Computed values

crystal; system; theory; remark; quadrupole coupling C_Q of ¹⁷O [MHz]
amorphous InGaZnO4; O atom (bonded to 1 In, 1 Ga and 2 Zn at 1.85 to 2.25 Å), defect-free, quenched sample 5; LAK on r²SCAN geometries; "such values missed their lab check; a learned potential made the glass"; -2.39